Computed values

Within CHGNet 0.3.0 (machine-learned potential), TaNb3AsP3 (Cm) (+3% biaxial strain in the (001) plane) is found to have an energy difference ΔE with respect to the unstrained lattice of 11.73 meV atom⁻¹ and an avg. in-plane stress (+ = tension) of 4.043 GPa.
Within PBE, Nb2O2F3 (C2/c) (+2% biaxial strain in the (001) plane) is found to have an energy difference ΔE with respect to the unstrained lattice of 5.486 meV atom⁻¹ and an avg. in-plane stress (+ = tension) of 3.330 GPa.
Within GFN1-xTB (tight binding), CuPt-type In0.5Al0.5P (-3.6% biaxial strain in the (0001) plane, other dimensions held) is found to have an energy difference ΔE with respect to the unstrained lattice of 34.21 meV atom⁻¹ and an avg. in-plane stress (+ = tension) of -6.962 GPa.
Within PBEsol, ordered CdS0.5Se0.5 (P-4m2) (-1% uniaxial strain along [100]) is found to have an energy difference ΔE with respect to the unstrained lattice of 0.739 meV atom⁻¹ and an applied uniaxial stress (σ > 0 for tension) of -0.506 GPa.
Within PBEsol, calcite-type aluminum orthoborate (+3% biaxial strain in the (0001) plane) is found to have an energy difference ΔE with respect to the unstrained lattice of 24.20 meV atom⁻¹ and an avg. in-plane stress (+ = tension) of 16.03 GPa.
Within r²SCAN, ordered ZnSe0.5Te0.5 (P3m1) (+4.5% shear strain between [11-20] and [1-100]) is found to have an energy difference ΔE with respect to the unstrained lattice of 4.363 meV atom⁻¹ and a τ of 1.156 GPa.
Within PBE, ordered GeS0.5Te0.5 (Pm) (-0.8% biaxial strain in the (100) plane) (remark: doubtful) is found to have an energy difference ΔE with respect to the unstrained lattice of 0.775 meV atom⁻¹.
SrPbZr2O6 (Pmm2) (-1.6% biaxial strain in the (010) plane) was studied in PBE, where its energy difference ΔE with respect to the unstrained lattice equals 6.050 meV atom⁻¹ and its avg. in-plane stress (+ = tension) equals -4.149 GPa.